{"compound": "amorphous HfO2 with 6.7 OH/nm²", "system": "reaction O-[C3H9Si]* + Hf(NEtMe)4 → O-Hf(NEtMe)3* + [C3H9Si]NEtMe (Hf(NEtMe)4 = tetrakis(ethylmethylamido)hafnium) at a full inhibitor layer of (dimethylamino)trimethylsilane (bound by SiMe3(NMe2) + H* → SiC3H9* + C2H7N; 2.5 per nm²), 1.19 nm² cell, gas at 10 Pa", "method": "transition-state theory on optB88-vdW//r2SCAN+rVV10", "remark": "not checked against measurements; one patch of a glass that a learned potential made; with estimated vibrations", "log10 of the surface reaction rate constant relative to the adsorbed state, k in s⁻¹, T = 250 °C": -18.4}
{"compound": "bixbyite Sc2O3", "system": "H–H defect pair (H_i–H_i), in its lowest form at each charge", "method": "HSE", "remark": "not checked against measurements", "V_rel (q = 0) [Å^3]": 4.2, "(dE_f/dε_∥)_min over orientations, (001) biaxial strain, tension positive, q = 0 [meV/%]": -63, "maximum dE_f/dε over defect orientations for biaxial tensile strain in the (001) plane, charge state 0 [meV/%]": -40, "rate of change of the formation energy with uniaxial-stress tensile strain along [110], q = 0, lowest value over orientations [meV/%]": -33, "maximum ∂E_form/∂ε over orientations, uniaxial tension along [110] with lateral relaxation, charge state 0 [meV/%]": 2}
{"compound": "CdSe", "space_group": "F-43m, cubic", "system": "anti-phase boundary on the (110) plane, after sliding sideways from the ideal structure", "method": "r²SCAN", "remark": "not checked against measurements", "planar fault energy [mJ/m²]": 1442}
{"compound": "gas-phase dissociative ionization e⁻ + InMe2(StBu) → InMe2⁺ + StBu + 2 e⁻", "method": "B2GP-PLYP-D3(BJ)//ωB97X-D3(BJ)", "remark": "not checked against measurements", "minimum energy thermochemically required for the reaction at 0 K [eV]": 9.01}
{"compound": "rutile TiO2 with 2 Ti replaced by B and 1 oxygen vacancy in a supercell of 12 formula units", "system": "lowest arrangement found, stress-free, space group P1, the ideal rutile cell's axes a ≤ b", "method": "PBEsol on r2SCAN+rVV10 geometries", "remark": "not checked against measurements; the rutile cell is partly reconstructed; the rutile cell can't hold a distortion that may lower it", "⟨Z*aa⟩ of Ti [e]": 5.67, "average Ti Born charge Z* parallel to b [e]": 5.82, "site-averaged BEC of Ti along c [e]": 6.36, "⟨Z*aa⟩ of B [e]": 2.92, "average B Born charge Z* parallel to b [e]": 1.95, "site-averaged BEC of B along c [e]": 3.66}
{"compound": "Ir(CH2CHCH2)2(CH2CHCH)/IrSi(011), Si-terminated, axes b < a < c", "method": "rev-vdW-DF2", "adsorbate net charge from Bader charge analysis [e]": -2.31, "adsorbate-induced work function change, one adsorbate per 1.57 nm² [eV]": -0.75, "highest harmonic wavenumber of the adsorbate [cm^-1]": 3105}
{"compound": "amorphous Al2O3 with 7.2 OH/nm²", "system": "reaction Ru(tmm)(CO)3 → Ru(tmm)(CO)2* + CO (Ru(tmm)(CO)3 = tricarbonyl(trimethylenemethane)ruthenium) at a full inhibitor layer of acetic acid (bound by AcOH + OH* → C2H3O2* + H2O; 5.4 per nm²), less one molecule per cell,, 1.11 nm² cell, gas at 10 Pa", "method": "transition-state theory on r2SCAN+rVV10", "remark": "not checked against measurements; from a constrained structure, not a true saddle; one patch of a glass that a learned potential made; the final products' energy is unknown; the reference layer relaxed to a lower form; the slab has a lower form; with estimated vibrations", "log10 of net reaction events per site per second at 150 °C, disregarding competing reactions": -33.6, "log10 of net reaction events per site per second at 250 °C, disregarding competing reactions": -27.3, "log10 of net reaction events per site per second at 350 °C, disregarding competing reactions": -22.9}
{"compound": "SiH3F/PtSi(011), Si-terminated, axes b < a < c", "method": "rev-vdW-DF2", "remark": "this method missed its lab check on binding energies", "ΔG_ads (harmonic approximation, 200 °C, 10 Pa) [eV]": 0.79, "ΔG_ads (harmonic approximation, 300 °C, 10 Pa) [eV]": 0.99, "ΔG_ads (harmonic approximation, 400 °C, 10 Pa) [eV]": 1.19}
{"compound": "amorphous 2:3:1 indium-gallium-zinc oxide", "system": "O atom (bonded to 1 In and 2 Ga; 2.84 Å from the defect) at an O vacancy holding two H (charge +2; as one H on metal and a hydroxyl; the missing O was bonded to 2 In, 1 Ga and 1 Zn; nearest metals Ga at 1.8 Å, In at 2.2 Å, Zn at 2.5 Å, In at 2.5 Å and In at 3.6 Å)", "method": "HSE06 on r2SCAN geometries", "remark": "such values missed their lab check; a learned potential made the glass", "electric quadrupole coupling constant C_Q of the O-17 nucleus [MHz]": 5.84}
{"compound": "alpha-GeSe", "system": "La on the Ge site", "method": "r2SCAN+rVV10 with HSE06 band edges", "remark": "a further charge may be stable; this method missed its lab check", "q_max (stable charge states) [e]": 1, "lower limit of the stable charge states [e]": 0.00}
{"compound": "P21/c monoclinic phase of Hf0.5Zr0.5O2 with Ca dopants at 9.38% of cation sites and charge-neutralizing O vacancies at 4.69% of sites", "system": "stress-free, one quasi-random Zr15Hf14Ca3O61 cell", "method": "r2SCAN+rVV10", "effective coordination number of calcium": 6.3, "average bond length of Ca [Å]": 2.323, "effective coordination number of hafnium": 6.4, "average bond length of Hf [Å]": 2.114, "effective coordination number of zirconium": 6.5, "average bond length of Zr [Å]": 2.132}
{"compound": "tetragonal (P42/nmc) phase of Hf0.5Zr0.5O2 doped with Bi on 12.5% of cation sites, with 3.12% of the O sites vacant for charge compensation", "system": "stress-free, one quasi-random Hf14Zr14Bi4O62 cell", "method": "HSE", "remark": "not checked against measurements; the tetragonal cell is distorted, and is tetragonal only on average", "smallest pseudocubic lattice constant [Å]": 5.120, "bpc (apc ≤ bpc ≤ cpc) [Å]": 5.134, "length of the longest pseudocubic cell edge [Å]": 5.231}